Simulation summary

methyl-functionalized amorphous SiO2 (model of SiOCH) with 2.8 Si-CH3/nm² and 1.4 OH/nm², reaction [C4H9O3P]H* + Ru(EtCp)2 → [C4H9O3P]Ru(EtCp)* + EtCpH (Ru(EtCp)2 = bis(ethylcyclopentadienyl)ruthenium) at a full inhibitor layer of butylphosphonic acid (bound by BuPO3H2 + OH* → PC4H10O3* + H2O; 0.7 per nm²), in-plane cell area 1.45 nm², pressure of the gas 10 Pa by transition-state theory on HSE06-D3(BJ)//r²SCAN+rVV10 (remark: not checked against measurements; one patch of a glass that a learned potential made; the slab may have a lower form; with estimated vibrations) → log10(r_net / s⁻¹) per site at 150 °C, competing reactions neglected -15.4, log10(r_net / s⁻¹) per site at 250 °C, competing reactions neglected -12.7, log10(r_net / s⁻¹) per site at 350 °C, competing reactions neglected -10.9